reaction HCOOH* → HCO* + OH* on Ru(0001) precovered with 1.3 dmbd per nm², 1.59 nm² cell, dmbd: 2,3-dimethylbutadiene
functional: harmonic transition-state theory on RPBE//rev-vdW-DF2
remark: any barrier to entering the layer is left out
log10 of the probability of reaction per impinging gas molecule at 300 °C, provided the layer does not block it: -8.1

MoO2(acac)2* → MoO(acac)2* + O* step on the (110) facet of Mo with a preadsorbed Zn layer of 14.3 per nm², 1.75 nm² cell, acac: acetylacetonate
functional: harmonic transition-state theory on RPBE//rev-vdW-DF2
remark: may be too fast, as any rise to the separated fragments isn't counted
log10 of the reactive uptake coefficient per gas-surface collision at T = 300 °C: -26.9